Ga3Hf2Tl6Zr in #69 was studied in PET-MAD-S 1.6 (machine-learned potential), where its bulk modulus B0 equals 75 GPa.